Calculated properties

With rev-vdW-DF2//r2SCAN+rVV10, we obtain for the reaction SnCl4(g) + H* → SnCl3* + HCl(g) (exchange with a surface group; the two bonds swap partners) at a surface Si atom at a step's edge on H-covered Si(001)-2×1 with unrebonded SB steps (4.73 nm² cell) (remark: not checked against measurements) a binding energy before reaction (negative if bound) of -0.37 eV, a reaction energy from separated reactants to separated products of -0.08 eV, an E<sub>rxn</sub> with the gaseous product still adsorbed, relative to the separated reactants of -0.35 eV and an energy of desorption of the gaseous product of 0.27 eV.

With HSE06-D3(BJ)//r2SCAN+rVV10, we obtain for the reaction O-H* + SiH2(NEt2)2 → O-SiH(NEt2)2* + H2 (first ligand exchange) on α-cristobalite SiO2(101) with 4.9 single silanols per nm² (1.63 nm² cell) (remark: not checked against measurements) an initial-state adsorption energy ΔE<sub>ads</sub> (negative if energetically favourable) of -1.07 eV, a reaction energy from separated reactants to separated products of -1.80 eV, a final-state energy with the by-product desorbed, referenced to the isolated reactants (best site found) of -1.90 eV, a net energy change for adsorption plus surface reaction, starting from separated reactants and excluding product desorption of -1.81 eV and a volatile by-product desorption energy of 0.01 eV.